Computed values

Q: What does revTPSS give for tetragonal Ti-Ag compound Ti2Ag3 [I4/mmm] (remark: doubtful: it includes the strain energy of another functional's geometry)?
A: The ΔH_f is 0.09 eV/atom.